{"formula": "cubic Pd3PtSi8", "sg": "Pm-3m", "xc": "SevenNet-0 (machine-learned potential)", "bulk modulus [GPa]": 121}
{"formula": "rhombohedral MgZn6Se6Te", "sg": "R3m", "xc": "PET-OMat-S+D3(BJ) (machine-learned potential)", "bulk modulus [GPa]": 57}
{"formula": "trigonal YScAlN3", "sg": "P3m1", "xc": "PET-OMat-S (machine-learned potential)", "bulk modulus [GPa]": 186}
{"formula": "monoclinic SrCa3Mg2Se6", "sg": "C2", "xc": "GGA-PBEsol", "bulk modulus [GPa]": 53}
{"formula": "monoclinic Ba2CuAgCd2S5", "sg": "Cm", "xc": "GGA-PBEsol", "bulk modulus [GPa]": 48}
{"formula": "rhombohedral Ca2Co3Au", "sg": "R-3m", "xc": "PET-OMat-S (machine-learned potential)", "bulk modulus [GPa]": 83}
{"formula": "rhombohedral LuCuO2", "sg": "R-3m", "xc": "BLYP", "bulk modulus [GPa]": 111}
{"formula": "tetragonal Ca2La2Ir", "sg": "P4/mmm", "xc": "PET-OMat-S (machine-learned potential)", "bulk modulus [GPa]": 40}
{"formula": "tetragonal B2NP", "sg": "P-4m2", "xc": "GGA-PBEsol", "bulk modulus [GPa]": 237}
{"formula": "tetragonal Ni5Au", "sg": "P4/mmm", "xc": "PET-OMat-S (machine-learned potential)", "bulk modulus [GPa]": 187}
{"formula": "tetragonal NbPd2Al", "sg": "P4/mmm", "xc": "LDA", "bulk modulus [GPa]": 209}
{"formula": "monoclinic CaCdAl8O14", "sg": "C2", "xc": "MACE-MPA-0 (machine-learned potential)", "bulk modulus [GPa]": 114}
{"formula": "cubic LiHfIrSn", "sg": "F-43m", "xc": "PET-MAD-S 1.6+D3(BJ) (machine-learned potential)", "bulk modulus [GPa]": 142}
{"formula": "orthorhombic HgMg3Te2Se2", "sg": "Amm2", "xc": "SevenNet-0+D3(BJ) (machine-learned potential)", "bulk modulus [GPa]": 43}
{"formula": "rhombohedral K4ZnBiSb", "sg": "R3m", "xc": "PET-OMAD-S (machine-learned potential)", "bulk modulus [GPa]": 12}
{"formula": "orthorhombic Ra2SrS3", "sg": "Immm", "xc": "GGA-PBEsol", "bulk modulus [GPa]": 45}